bare NiAl(110) surface, surface Ni atom (bonded to 6 Al and 4 Ni, and to P of the adsorbate; level with the adsorbate-free surface's top heavy atom) beside intact adsorbed PH3, coverage 1.08 per nm² / PBEsol ΔSCF on r²SCAN+rVV10 geometries (remark: its lab check passed, but had no case like this) / Ni 2p3/2 binding energy (referenced to the Fermi level, calibrated to one measured line) 853.18 eV / nickel 2p3/2 core-electron binding energy shift (ΔCEBE) from the same level in the substrate 0.31 eV
bare Pnma-NiSi(010) (shortest cell edge along b), surface Ni atom (bonded to 5 Si, and to Al of the adsorbate; 0.1 Å below the adsorbate-free surface's top heavy atom) beside reacted AlMe2Cl (split into CH3AlCl (on Ni and Si) and CH3 (on Si)), coverage 0.89 per nm² / PBEsol ΔSCF on r²SCAN+rVV10 geometries (remark: its lab check passed, but had no case like this; the thin slab distorts; the surface is metastable, as it has a lower form; its calibration, in a metal, may not carry over; other products may be lower) / Ni 2p3/2 binding energy (referenced to the Fermi level, calibrated to one measured line) 853.24 eV
clean Ni(100), surface Ni atom (bonded to 8 Ni; level with the surface's top heavy atom; one of 16 alike) / RPBE ΔSCF on r²SCAN+rVV10 geometries (remark: its calibration, in a metal, may not carry over; about the mean of a spin-split line) / Ni 2p3/2 binding energy (referenced to the Fermi level, calibrated to one measured line) 851.51 eV